DFT results

spinel Al2CdO4, (331)-oriented surface
functional: r2SCAN meta-GGA
remark: may be polar
surface energy: 1.62 J/m²

rhombohedral AlCoFe3 [R-3m], (0001)-oriented surface
functional: r2SCAN meta-GGA
surface energy: 2.57 J/m²

orthorhombic RhMo2B2 [Pnnm], (010)-oriented surface
functional: r2SCAN meta-GGA
surface energy: 2.81 J/m²

GdPdAl [Pnma], (210) surface
functional: r2SCAN meta-GGA
surface energy: 1.24 J/m²